Computed values

tetragonal Ni4Pd4Rh (#139) was studied in optPBE-vdW, where its calculated band gap equals 0.00 eV.

monoclinic PbGe4SeSTe3 (#8) was studied in r²SCAN, where its volumetric mass density equals 6.064 g cm⁻³, its ⟨dNN⟩ equals 2.711 Å, its lattice parameter a equals 34.03 Å, its length of lattice vector b equals 4.131 Å, its cell parameter along the c axis equals 7.785 Å and its conventional-cell β equals 97.06 degrees.